crystal, space group, method, result
C₁₆H₁₈O₂S, "P2₁, no. 4", r²SCAN+rVV10, n(C 2p) per atom summed over filled states 2.8; barycentre of the filled part of the C 2p band referenced to the valence band edge E_v -4.98 eV; n(H 1s) per atom summed over filled states 0.7; barycentre of the filled part of the H 1s band referenced to the valence band edge E_v -5.52 eV; n(O 2p) per atom summed over filled states 4.2; barycentre of the filled part of the O 2p band referenced to the valence band edge E_v -4.74 eV
Cd(NO₃)₂·4H₂O, "Fdd2, no. 43", r²SCAN+rVV10, density of states effective mass for electrons 17 m_0; effective density of states at the conduction band edge at room temperature 1.8e+21 cm⁻³; gap to the next-higher conduction band 0.00 eV; m_h* 25 m_0; DOS effective mass m*_DOS (holes) 16 m_0; 300 K effective density of valence-band states N_V 1.6e+21 cm⁻³
C₁₀H₁₁Cl₂N₃Pd, "P1̄, no. 2", r²SCAN+rVV10 shifted to the HSE06 gap, threshold energy for direct absorption of 1 per micrometer 4.29 eV; calculated offset of the absorption onset above the band gap 0.14 eV; threshold energy for direct absorption of 10 per micrometer 4.63 eV; direct absorption coefficient at 589 nm 0.00 per μm; theoretical maximum power conversion efficiency of a 0.5 μm thick solar cell from direct absorption 0.0 %
SrPd₆Al₄, "P6̄m2, no. 187", r2SCAN, Fermi-level density of states 0.37 per eV per atom
Y₁₁Ni₄Ge₆, "C2/m, no. 12", r2SCAN, mean net atomic charge of Y from Bader analysis 1.51 e; mean net atomic charge of Ni from Bader analysis -1.18 e; mean net atomic charge of Ge from Bader analysis -1.98 e
KRaLaWO₆, "F4̄3m, no. 216", r²SCAN shifted to the HSE06 gap, long-wavelength refractive index 2.05; clamped-ion dielectric permittivity ε(∞) 4.19; index of refraction at 589 nm 2.10; Abbe number V_d 25; threshold energy for direct absorption of 1 per micrometer 4.34 eV; calculated offset of the absorption onset above the band gap 0.42 eV
La2Ni4GaAl, P-3m1, r2SCAN, n(Ga 4s) per atom summed over filled states 1.2; E_F-referenced center of mass of the occupied Ga 4s partial DOS -7.18 eV; n(Ga 4p) per atom summed over filled states 2.4; E_F-referenced center of mass of the occupied Ga 4p partial DOS -2.91 eV; n(Al 3p) per atom summed over filled states 2.4; E_F-referenced center of mass of the occupied Al 3p partial DOS -2.76 eV
Ba₄PdO₆, "R3̄c, no. 167", r2SCAN, n(Ba 5p) per atom summed over filled states 5.8; barycentre of the filled part of the Ba 5p band referenced to the valence band edge E_v -11.29 eV; n(Pd 4d) per atom summed over filled states 8.0; barycentre of the filled part of the Pd 4d band referenced to the valence band edge E_v -3.71 eV; n(O 2p) per atom summed over filled states 5.2; barycentre of the filled part of the O 2p band referenced to the valence band edge E_v -1.92 eV
Rb3In2Bi3, Cmcm, r²SCAN+rVV10, ħω_p 0.46 eV; √⟨v_F²⟩ 2.61 ×10⁵ m/s; ρλ 683 ×10⁻¹⁶ Ω m²; smallest intraband plasma frequency 0.29 eV; largest intraband plasma frequency 0.58 eV; product of bulk resistivity and mean free path (ρ_0λ) along the optimal axis 435 ×10⁻¹⁶ Ω m²
Ir₂SnGe, "Pmmn, no. 59", r2SCAN, Fermi-level density of states 0.29 per eV per atom
C₁₄H₁₂Cl₆Si₂, "P1̄, no. 2", r²SCAN+rVV10, C45 1.5 GPa; C46 -1.3 GPa; C56 -1.9 GPa
zinc nitride fluoride, "I4̄2d, no. 122", r2SCAN, heat of formation -0.99 eV per atom